| formula | symmetry | case | method | remark | result |
|---|---|---|---|---|---|
| In/Zn(0001) (single adatom, B step, triangular microfacet) | - | - | transition-state theory on r2SCAN+rVV10 | this method missed its lab check on barriers; the prefactor is assumed, and may be tenfold off | push-out rate per path for descending the step at 25 °C 1.1e+08 s⁻¹; push-out rate per path for descending the step at 100 °C 6.9e+08 s⁻¹; push-out rate per path for descending the step at 250 °C 5.4e+09 s⁻¹; push-out rate per path for descending the step at 400 °C 1.7e+10 s⁻¹ |
| cubic Si (elemental silicon) | Fd-3m, no. 227 | substitutional C on the Si site at the core of a vacancy-type Frank partial, Burgers vector 1/3⟨111⟩, line along ⟨110⟩, fault plane (111), core structure: 5/7 ring, with every atom fourfold, one defect per 15.4 Å of line | HSE06 on r2SCAN geometries | the same calculation in r2SCAN missed its lab check | defect–dislocation binding energy for q = 0, positive for attraction 1.74 eV |
| AlSb (F-43m) at 6.25% Si occupancy of the Sb site (1.1×10²¹ Si atoms per cm³) | - | periodic array of neutral dopants, at the undoped r2SCAN+rVV10 lattice, no spin-orbit coupling | r²SCAN | not checked against measurements | hole Fermi energy measured down from the top of the valence band 0.265 eV; Fermi level position below the conduction band minimum 1.690 eV |
| HfZrO4 (hafnium zirconate) | Pc, no. 7 | complex of the H interstitial and La at the Hf position, polar orthorhombic phase, Hf and Zr in alternate (001) planes, charge -1, spin 1/2, about C1 symmetry, nucleus: O with 1 Hf at 2.10 Å, 2 Zr at 2.12 to 2.20 Å and 1 La at 2.50 Å, 2.2 Å from the atom with the most spin | PBEsol on HSE06 geometries | this charge is never the stable one | isotropic hyperfine interaction with the oxygen-17 nucleus -3.58 MHz; anisotropic ¹⁷O hyperfine coupling constant b (A∥ = a + 2b) -4.73 MHz; ¹⁷O C_Q 1.67 MHz; ∫(ρ↑ − ρ↓) dV over the atom's Voronoi cell 0.052 electrons |
| AlN (aluminium nitride) | - | complex of Y at the Al position and Hf at the Al position, charge 0, spin 1/2, about C1 symmetry, nucleus: Al with 4 N at 1.88 to 1.89 Å, 5.31 Å from the atom with the most spin | DD-PBE0 on HSE06 geometries | the isotropic part lacks core polarization | a_iso(²⁷Al) 21.8 MHz; b(²⁷Al) = (A_∥ − A_iso)/2 0.98 MHz |
| clean α-Al2O3(0001) surface | - | O atom (in C11H10Co2O5; bonded to C; one of 5 alike) of the adsorbed product of the step CCTBA → CO* + C11H10Co2O5* (CCTBA dissociates at its Co-C bond), coverage 0.73 per nm² | r2SCAN+rVV10 | the product may have lower forms | bond distance R(O–C) 1.15 angstrom; z − z(top heavy atom of the adsorbate-free surface) 2.8 angstrom |
| alpha-quartz SiO2 | P3221 | F on O's site next to S on O's site, net spin 1 μB at charge 0 and 0 μB at charge -1, in a metastable form at charge 0 | DD-r2SCAN + one-dimensional multiphonon theory with HSE06 coupling | it has rearranged away from the named sites; one charge is never the lowest (negative U); one vibration describes it poorly; such values missed their lab check badly, and real capture can be far faster | direct nonradiative multiphonon electron capture cross section at T = 300 K, initial charge state 0 7.1e-16 cm² |
| otherwise bare GaN(10-10) surface with one Si in the nearest same-type top site not bonded to the site | - | reaction NH3(g) + CH3* → NH2* + CH4(g) (exchange with a surface group; the molecule's H atom bonds to the surface group's C atom, and the rest of the molecule stays on the surface) at a surface Ga atom, a neighbouring N bears H, 1.32 nm² cell | r2SCAN+rVV10 | its electronic state is in doubt | Bader charge on the reacting Ga atom in the transition state 1.65 e; Bader charge on the reacting C atom in the transition state -0.47 e; Bader charge on the reacting N atom in the transition state -1.50 e; Bader charge on the reacting H atom in the transition state 0.37 e |